Calculations on V3Pt5 in Amm2 with PBEsol yield a density of states within about 0.2 eV of the Fermi level of 0.969 states/eV per atom.

Calculations on ZrNbGe in P4/nmm with r2SCAN yield a lattice constant a of 3.850 Å, a lattice constant c of 7.570 Å, a density of 7.599 g/cm³, a mean distance to the nearest neighbour of 2.772 Å and a mean distance from Nb to its 8 nearest neighbours of 2.745 Å.

With PBEsol, we obtain for BaCaAs2 in P-6m2 (+2% uniaxial strain along [1-100], other dimensions held) an energy relative to the unstrained cell of 2.673 meV/atom and a uniaxial stress, positive in tension of 1.454 GPa.

With rVV10, we obtain for HfZr3I8 in R3m an energy of formation of -1.13 eV/atom.

With PET-OMat-S (machine-learned potential), we obtain for CrAg3Se4 in P-43m a volume of 30.6 Å³/atom.

Calculations on Sc2Ru4BCSi2 in Amm2 (fixed Sc2Co4BCSi2 cell) with AM05 yield a theoretical band gap of 0.00 eV.

Calculations on AlRhF6 in R-3 (uniaxial [1-100] strain of -3%) with PBEsol yield an energy relative to the unstrained cell of 2.158 meV/atom and a uniaxial stress, positive in tension of -2.082 GPa.

With HSE06, we obtain for CdTiSeO6 in P312 a volume of 11.5 Å³/atom.

With PBEsol, we obtain for InGaAl3N5 in R3m a transverse speed of sound in a polycrystal of 4.435 km/s and an elastic Debye temperature of 649.8 K.

With EAM (force field), we obtain for Pt2AgAu5 in I4/mmm (uniaxial [110] strain of -1%) an energy relative to the unstrained cell of 0.290 meV/atom and a uniaxial stress, positive in tension of -0.567 GPa.

Calculations on GeSi2C2Sn in P3m1 (shear strain of +3.6% between the [1-100] and [11-20] directions) with PBEsol yield a density of states within about 0.2 eV of the Fermi level of 0.163 states/eV per atom, a resistivity times mean free path, ρλ (mean over directions) of 29.18 10⁻¹⁶ Ω m², an energy relative to the unstrained cell of 3.076 meV/atom and a shear stress of 2.188 GPa.

Calculations on AgGaSe2O8 in C2/m with r2SCAN (remark: doubtful: two programs disagree under PBEsol) yield a lattice constant c of 7.268 Å.